With LAK on r2SCAN geometries, we obtain for an O atom (bonded to 1 In and 2 Ga; 2.68 Å from the defect) at an O vacancy holding two H (charge 0; as two H on metals; the missing O was bonded to 2 In and 2 Ga; nearest metals Ga at 1.6 Å, Ga at 1.9 Å, In at 2.9 Å, In at 3.4 Å and In at 3.5 Å) in amorphous indium gallium zinc oxide with an atomic ratio of In:Ga:Zn = 3:2:1 (remark: such values missed their lab check; a learned potential made the glass; includes a lasting rearrangement of the glass) a ¹⁷O quadrupole coupling constant (C_Q) of 4.17 MHz.